First-principles data

WIr2Al (P4/mmm)
functional: r2SCAN
ΔE_f: -0.66 eV atom⁻¹

CuAu-type InGaP2, (001)-plane biaxial strain: +2%
functional: PBEsol
lattice strain Δd/d_0 of the (001) planes: -2.038 %

CdTe (Cmc21)
functional: HSE06@PBE
calculated band-gap energy: 1.48 eV
experiment: CdTe (sphalerite, F-43m): band gap = 1.5 eV (at Γ)

Ge3Si (P3m1), (0001)-plane biaxial strain: -1.5%
functional: PBEsol0
calculated band-gap energy: 1.20 eV